Simulation summary

HISS run on K3Sc3Se2STe3 (Cm), -0.8% uniaxial strain along [100] finished: calculated band gap = 1.91 eV
HSE06 run on YAuOSe (P4/nmm) finished: calculated band gap = 1.30 eV